Calculated properties

Calculations on W3Ge2Si4 (Fmm2) (biaxially strained by +1.6% in the (010) plane) with TPSS yield a computed E_gap of 0.00 eV.
Calculations on V2W2Se7Te (P3m1) (in the Ta2W2Se7Te lattice) with LDA yield a computed E_gap of 0.00 eV.